Simulation summary

transition-state theory on optB88-vdW//r2SCAN+rVV10 (no better than guessing on published processes) run on bare Mo(110) versus α-cristobalite SiO2(101) with 4.9 OCH3 per nm², initial uptake of MoOCl4 with no inhibitor, precursor at 10 Pa (remark: r2SCAN+rVV10 missed its lab check on sticking probabilities; first steps on ideal surfaces, not a film's selectivity; the limits are for a further step that takes 1 s or no time; this approach missed its lab check on selectivity; uptake on Mo(110) may be too high) finished: lower limit of log10 of the uptake rate on Mo(110) over that on methoxylated cristobalite (250 °C) = 10.8, lower limit of log10 of the uptake rate on Mo(110) over that on methoxylated cristobalite (400 °C) = 9.6, lower limit of log10 of the uptake rate on Mo(110) over that on methoxylated cristobalite (550 °C) = 8.8, upper limit of log10 of the uptake rate on Mo(110) over that on methoxylated cristobalite (250 °C) = 13.3, upper limit of log10 of the uptake rate on Mo(110) over that on methoxylated cristobalite (400 °C) = 14.5, upper limit of log10 of the uptake rate on Mo(110) over that on methoxylated cristobalite (550 °C) = 15.2
transition-state theory on r2SCAN+rVV10 run on pristine W(110), H2 adsorbed on a full inhibitor layer of methanethiol (bound by MeSH → CH3S* + ½ H2; 8.1 per nm²), lateral cell area: 1.48 nm² (remark: this method missed its lab check on layers' densities and losses) finished: log10(k_des/s⁻¹) for molecular desorption at 450 °C = 13.1
transition-state theory on optB88-vdW//r2SCAN+rVV10 run on TiN(100) (clean surface), reaction SiMe2(nOct)(NMe2) → C12H28NSi* + H* (by C-H scission, with the H going to the surface's N; SiMe2(nOct)(NMe2) = (dimethylamino)dimethyl(octyl)silane), cell footprint 1.78 nm², gas pressure set to 10 Pa (remark: r2SCAN+rVV10 missed its lab check on sticking probabilities; crowded by its periodic images; the product can fall back, so it assumes a further step that takes 1 s; with estimated vibrations) finished: log10 of the net rate per site in s⁻¹ at 150 °C, ignoring competing reactions = -11.7, log10 of the net rate per site in s⁻¹ at 250 °C, ignoring competing reactions = -9.4, log10 of the net rate per site in s⁻¹ at 350 °C, ignoring competing reactions = -9.9, log10 of the net rate per site in s⁻¹ at 450 °C, ignoring competing reactions = -10.8
r2SCAN+rVV10 run on fully OH-covered 4H-SiC(0001) with one OH on each top Si site, reaction O-H* + Hf(OtBu)4 → O-Hf(OtBu)3* + tBuOH (Hf(OtBu)4 = tetrakis(tert-butoxo)hafnium), lateral cell area: 1.80 nm² (remark: not checked against measurements; on the hexagonally stacked one of this polytype's two terraces; the gaseous product is hardly bound there) finished: reaction energy to the adsorbed products, relative to the separated reactants = -1.36 eV